Computed values

We ran HSE06 hybrid DFT on a copper-for-silicon substitution in Si2CN4 [Aea2, #41] and found that its distance from the Cu atom to its nearest neighbour, N (charge +2) is 1.91 Å, its displacement of the Cu atom from the lattice site (charge +2) is 1.53 Å, its distance from the Cu atom to its nearest neighbour, C (charge +1) is 1.82 Å, its displacement of the Cu atom from the lattice site (charge +1) is 1.55 Å, its distance from the Cu atom to its nearest neighbour, N (charge -1) is 1.87 Å and its displacement of the Cu atom from the lattice site (charge -1) is 0.25 Å.